Q: What does optB86b-vdW give for BaSrIrGa [Cm]?
A: The electronic density of states near the Fermi level (within about 0.4 eV) is 0.839 states/eV per atom.

Q: What does vdW-DF-cx give for hexagonal Sc3Pd2Zn3 [No. 189]?
A: The electronic density of states near the Fermi level (within about 0.4 eV) is 0.688 states/eV per atom.

Q: What does HISS+SOC give for the (11-20) surface of CdZn3S2Te2 [P3m1] (8.3 Å film)?
A: The electron affinity is 3.4 eV.

Q: What does BEEF-vdW give for the (11-20) surface of MnCuGa [P-6m2] (4.1 Å film)?
A: The electronic density of states near the Fermi level (within about 0.2 eV) is 0.822 states/eV per atom, the degree of spin polarisation around EF is -49.76 % and the maximum local spin moment is 3.350 μ_B.

Q: What does LDA give for phosphorus at the arsenic position (3-fold site) in hexagonal MoNiAs [No. 189] (on 1 of 9 sublattice sites)?
A: The electronic density of states near the Fermi level (within about 0.4 eV) is 0.715 states/eV per atom.

Q: What does r2SCAN give for monoclinic Mg2Hg2Pb3GeAs8 [No. 5]?
A: The cell volume per atom is 28 A^3/atom.

Q: What does OFR2 give for Be substituting for Ru in RuO2 [Pa-3] (1 in 8)?
A: The electronic density of states near the Fermi level (within about 0.4 eV) is 0.539 states/eV per atom.

Task: estimate the HSE06 result for tetragonal Cu4ZrS4 [No. 121].
Answer: cell volume per atom 19 A^3/atom

Q: What does r2SCAN give for the (10-10) surface of Cs4BeP2 [R-3m] (5.2 Å film) (remark: doubtful: two programs disagree under PBEsol)?
A: The electron affinity is 1.0 eV.

Q: What does PET-OMAD-S (machine-learned potential) give for arsenic at the silicon position in monoclinic Zr3Pd4Ge2Si2 [No. 12] (on 1 of 6 sublattice sites)?
A: The substitution energy is 0.7 eV.

Task: estimate the LDA result for Br substituting for S in Cu2CdSiS2Se2 [C2] (1 in 8).
Answer: calculated max. energy gap near EF 0.463 eV and calculated energy gap between occupied and unoccupied states 0.000 eV

Task: estimate the r²SCAN+D3(BJ)-ATM result for an orthorhombic Rb2TiF5(010) slab [No. 71] (15.8 Å thick).
Answer: surface energy per unit area 0.6 J/m2

Q: What does LDA give for a tetragonal SrAg2GeSi(100) slab [No. 107] (4.4 Å thick)?
A: The WF is 3.6 eV.

Q: What does MACE-MPA-0+D3(BJ) (machine-learned potential) give for a neutral native tin interstitial in rhombohedral HfSn3S7Se [No. 160] (pure-element reservoirs, 24-atom supercell)?
A: The E_f is -0.2 eV.

Q: What does PBEsol give for monoclinic In8N4P2SbAs [No. 8]?
A: The mean interatomic distance between arsenic and its 4 nearest neighbouring atoms is 2.608 Å and the mean interatomic distance between antimony and its 4 nearest neighbouring atoms is 2.751 Å.

Q: What does r2SCAN give for cadmium at the silver position in rhombohedral Y3Ag3SnSe8 [No. 166] (on 1 of 6 sublattice sites)?
A: The cell length a is 8.210 Å, the c is 19.61 Å, the doped-site bond distance d_avg, averaged over the 6 nearest neighbours is 2.846 Å and the change in average atomic volume is -0.106 %.

Q: What does HISS give for orthorhombic Cu2ZnAl2 [No. 59]?
A: The calculated band-gap energy is 0.0 eV.

Q: What does PBEsol+DMFT give for calcium at the barium position in hexagonal perovskite BaNiO3 (on 1 of 6 sublattice sites)?
A: The largest long-lived d-shell local moment in the paramagnetic state is 0.000 μ_B and the largest instantaneous d-shell moment m_inst is 1.177 μ_B.

Task: estimate the rev-vdW-DF2 result for α-Ta2C [No. 164].
Answer: electronic density of states near the Fermi level (within about 0.4 eV) 0.276 states/eV per atom

Task: estimate the rVV10 result for a neutral native chlorine interstitial in tetragonal FeWO4Cl [No. 129] (simulation box of 28 atoms) (remark: not the ground state).
Answer: net μ_spin per cell 19 μ_B and maximum local spin moment 3.763 μ_B

Task: estimate the PET-MAD-S 1.6 (machine-learned potential) result for tetragonal Cd2ZnSeTe2 [No. 119].
Answer: ΔEf -0.6 eV atom⁻¹

Task: estimate the r2SCAN result for zinc at the niobium position in ferroelectric LiNbO3 (on 1 of 8 sublattice sites).
Answer: substitution energy 11.0 eV

Task: estimate the HSE06 result for a monoclinic MgTl2Cl4(100) slab [No. 12] (11.6 Å thick).
Answer: VBM depth below vacuum 7.0 eV

Q: What does MACE-MPA-0 (machine-learned potential) give for cobalt at the nickel position (site 3 of 3) in monoclinic LaY2Ni9 [No. 12] (on 1 of 27 sublattice sites)?
A: The substitution energy is 0.4 eV.

Task: estimate the MS0 result for tetragonal Ag2ZnSiO4 [No. 82].
Answer: CBM effective mass 0.31 m_e

Task: estimate the HSE06 result for a tetragonal Ir8Co(100) slab [No. 139] (12.1 Å thick).
Answer: calculated band-gap energy 0.0 eV

Task: estimate the PBEsol result for tetragonal W3Nb3Pt2 [No. 115].
Answer: cell length a 4.006 Å, c 8.011 Å, mass per unit volume 15.77 g/cm^3, mean distance to the closest neighbouring atom 2.802 Å and mean interatomic distance between niobium and its 12 nearest neighbouring atoms 2.841 Å

Q: What does PBEsol give for the (100) surface of Np2Ni2In [P4/mbm] (7.0 Å film) (remark: not the ground state)?
A: The electronic density of states near the Fermi level (within about 0.2 eV) is 3.017 states/eV per atom and the degree of spin polarisation around EF is 77.76 %.

Task: estimate the BEEF-vdW result for tungsten at the vanadium position in trigonal Ti3VC2P2 [No. 156] (on 1 of 4 sublattice sites) (remark: doubtful: it includes the strain energy of another functional's geometry).
Answer: substitution energy 0.5 eV

Task: estimate the HSE03 result for YNiSi [I41md].
Answer: electronic density of states near the Fermi level (within about 0.4 eV) 0.547 states/eV per atom

Q: What does r2SCAN give for orthorhombic Zr5In [No. 65]?
A: The ΔEf is -0.2 eV atom⁻¹.

Q: What does HSE06 give for a neutral C vacancy in HfZrC [P3m1] (27-atom cell)?
A: The electronic density of states near the Fermi level (within about 0.4 eV) is 0.562 states/eV per atom.